Simulation summary

Nb3VS12 [P1, #1] | MACE-MPA-0 (machine-learned potential) (remark: doubtful: it includes the strain energy of another functional's geometry) | E_mix (ref. NbS3 and VS3, both P-1): -4.626 meV per atom